Calculated properties

La3Ag3Zn8 (No. 12), neutral Zn(La) (site 1 of 2), relative to the pure elements, supercell of 28 atoms by DFT-r2SCAN -> energy of formation 2.16 eV
Cs4Sb2O5 (Cm), neutral O vacancy (3-fold site), 44-atom cell, from the pure elements by DFT-r2SCAN -> energy of formation 3.44 eV
cadmium diarsenide (CdAs2) (No. 92), neutral V(As) (site 1 of 2), 24-atom host supercell, As-rich regime by DFT (LDA) (remark: doubtful: it includes the strain energy of another functional's geometry) -> energy of formation 1.88 eV
Cd3Zn3STe5 (P1), neutral Te vacancy (site 5 of 5), 24-atom cell, from the pure elements by AM05 (remark: doubtful: it includes the strain energy of another functional's geometry) -> energy of formation 2.50 eV
NaLiBe2P2 (No. 164), neutral Na(Li), relative to the pure elements, supercell of 54 atoms by mBEEF (remark: doubtful: it includes the strain energy of another functional's geometry) -> energy of formation 0.39 eV
Zr3S2Se3Te, neutral V(Zr) (next to 4 S and 2 Se) in a sheet, relative to the pure elements, supercell of 27 atoms by DFT-HSE06 -> energy of formation 6.38 eV
SnZrGe2O7 (C2), neutral Sn interstitial, 33-atom cell, from the pure elements by AM05 (remark: doubtful: it includes the strain energy of another functional's geometry) -> energy of formation 3.11 eV
Sc2SbTe (No. 166), neutral V(Sc), relative to the pure elements, supercell of 28 atoms by r2SCAN+D3(BJ)-ATM -> energy of formation 1.39 eV
LaAsS (No. 62), neutral As(S), relative to the pure elements, supercell of 48 atoms by MS1 (remark: doubtful: it includes the strain energy of another functional's geometry) -> energy of formation 2.96 eV
MgMn2Cl6 (No. 12), neutral V(Cl) (next to 3 Mn), relative to the pure elements, supercell of 36 atoms by SevenNet-l3i5 (machine-learned potential) (remark: not the ground state; doubtful: it includes the strain energy of another functional's geometry) -> energy of formation 2.37 eV
Ge7Si4C (No. 8), neutral V(Si) (site 3 of 4), relative to the pure elements, supercell of 36 atoms by DFT (LDA) (remark: doubtful: it includes the strain energy of another functional's geometry) -> energy of formation 2.20 eV
UNi5 (F-43m), neutral H interstitial, 24-atom cell, Ni-rich by DFT-r2SCAN -> energy of formation -0.02 eV
CuInSn2 (No. 123), neutral V(In), relative to the pure elements, supercell of 32 atoms by r2SCAN+D3(BJ) -> energy of formation 0.17 eV
Pd3AgCu2 (No. 123), neutral Ag(Cu), relative to the pure elements, supercell of 24 atoms by r2SCAN+SOC -> energy of formation 0.52 eV
TaMo2 (P4/mmm), neutral Mo vacancy (next to 8 Mo), 24-atom cell, Ta-rich by PET-OMat-S (machine-learned potential) -> energy of formation 3.80 eV
InAuAs2 (No. 12), neutral V(Au), relative to the pure elements, supercell of 36 atoms by PET-OMAD-S (machine-learned potential) -> energy of formation 1.07 eV